First-principles data

When the reaction O-[C3H9Si]* + Co(iPr-amd)2 → O-Co(iPr-amd)* + [C3H9Si]iPr-amd (Co(iPr-amd)2 = bis(N,N'-diisopropylacetamidinato)cobalt) at a full inhibitor layer of (dimethylamino)trimethylsilane (bound by SiMe3(NMe2) + H* → SiC3H9* + C2H7N; 2.8 per nm²) on non-crystalline SiO₂ with 4.1 surface OH groups per square nanometer (supercell area 1.45 nm², p_gas = 10 Pa) is calculated with transition-state theory on rev-vdW-DF2//r2SCAN+rVV10 (remark: not checked against measurements; a higher saddle may lie on the way; from a constrained structure, not a true saddle; its electronic state is in doubt; one patch of a glass that a learned potential made; the slab has a lower form; with estimated vibrations), the log10(r_net / s⁻¹) per site at 150 °C, competing reactions neglected is -37.7, the log10(r_net / s⁻¹) per site at 250 °C, competing reactions neglected is -32.0 and the log10(r_net / s⁻¹) per site at 350 °C, competing reactions neglected is -28.1.
When the reaction [C5H4N]* + Ru(tmm)(CO)3 → [C5H4N]Ru(tmm)(CO)2* + CO (Ru(tmm)(CO)3 = tricarbonyl(trimethylenemethane)ruthenium) at a full inhibitor layer of pyridine (bound by pyridine → C5H4N* + ½ H2; 4.7 per nm²), less one molecule per cell, on clean Cu(111) surface (supercell area 1.48 nm², p_gas = 10 Pa) is calculated with transition-state theory on optB88-vdW//r2SCAN+rVV10 (remark: not checked against measurements; from a constrained structure, not a true saddle; the final products' energy is unknown; with estimated vibrations), the log10(r_net / s⁻¹) per site at 150 °C, competing reactions neglected is -30.5, the log10(r_net / s⁻¹) per site at 250 °C, competing reactions neglected is -24.9 and the log10(r_net / s⁻¹) per site at 350 °C, competing reactions neglected is -21.0.